Task: estimate the DFT-r2SCAN result for AlGaS3 [Pnma, #62].
Answer: hole eff. mass (directional harmonic avg.) 2.665 m_0

Q: What does rev-vdW-DF2 give for a freestanding sheet of ordered SnS0.4Se1.6 [C2/m, #12] (1L)?
A: The hole eff. mass (directional harmonic avg.) is 0.386 m_0.

Task: estimate the PBEsol+SOC result for a neutral As vacancy defect (next to 1 B) in Ga2B4As3Sb3 [P3m1, #156] (36 atoms per supercell).
Answer: maximum atom-resolved spin moment 0.215 μ_B and largest single-atom μ_orb (magnitude) 0.001 μ_B

Q: What does DFT-HSE06 give for the (100) surface of Nb2TiMoC4 [I-4m2] (8.8 Å film)?
A: The calculated bandgap is 0.00 eV.